First-principles data

Zn at the Σ13 (431)[-111] symmetric tilt grain boundary in fcc Cu, substituting for Cu 1.6 Å from the boundary plane, one solute atom per 0.98 nm² | DFT (r2SCAN) (remark: this method missed its lab check) | segregation energy relative to a substitutional site in bulk Cu (negative = favorable segregation) -0.10 eV